## GaRh5Sc2B2 (space group No. 127), r2SCAN-relaxed structure
LAK + Boltzmann transport with a constant mean free path results
remark: not checked against measurements
transverse orbital magnetoresistance Δρ/ρ (averaged over three axes, with field times mean free path at 100 T nm): 2.9 %
transverse orbital magnetoresistance Δρ/ρ (averaged over three axes, with field times mean free path at 1000 T nm): 74 %
longitudinal orbital magnetoresistance Δρ/ρ (averaged over three axes, with field times mean free path at 100 T nm): 1.6 %
longitudinal orbital magnetoresistance Δρ/ρ (averaged over three axes, with field times mean free path at 1000 T nm): 37 %